Ra2AuO3 (Immm), (010) surface, 8.9 Å film; PET-MAD-S 1.6 (machine-learned potential); E_surf 0.50 J/m2
tetragonal CaPb4S5 (I4/m), neutral lead vacancy defect (Vac_Pb), 30-atom supercell, elemental reference states; DFT (LDA); formation enthalpy 2.45 eV
trigonal Hf2SnS6 (P-31m), two-dimensional structure, layer count 2; r2SCAN+D3(BJ); cleaving energy 0.32 J/m2
tetragonal NbNi2 (I4/mmm); DFT-r2SCAN; cell parameter a 3.159 Å; lattice constant c 7.813 Å
rhombohedral RuPdSi4 (R-3m), neutral nitrogen interstitial defect (N_i), cell size N_atoms = 24; OFR2; DOS within ~0.4 eV of E_F 0.295 states/eV per atom
tetragonal Ca4Bi2O (I4/mmm), neutral calcium vacancy defect (Vac_Ca) (10-fold site), cell size N_atoms = 35; AM05 (remark: doubtful); total spin magnetic moment of the cell 0.362 μ_B; largest local spin magnetic moment μ_spin 0.040 μ_B
monoclinic YRh2NiB (P2/m), boron-site gallium (Ga_B), substituted fraction x = 1/6; DFT-HSE06; DOS within ~0.4 eV of E_F 0.086 states/eV per atom
trigonal PdFeTe2 (11-20) (P-3m1), t_film = 8.0 Å; DFT (LDA); total magnetic moment per atom 0.70 μ_B/atom
VSe2N3Cl2 (P-1); rev-vdW-DF2; m_h* (harmonic average over directions) 2.815 m_0
tetragonal Ti4TaRu3Al2 (P4mm); PET-MAD-S 1.6 (machine-learned potential) (remark: doubtful: it relaxed to a cell whose proportions differ from the given one's by over 8%); minimum optical phonon frequency ω_min at the Γ point (imaginary modes negative) 62.08 cm^-1
monoclinic In3GaNAs3 (010) (Cm), t_film = 4.0 Å; HSE12s; calculated E_gap 2.43 eV
orthorhombic NbPtPd4 (100) (Cmmm), t_film = 5.9 Å; DFT-r2SCAN; calculated E_gap 0.00 eV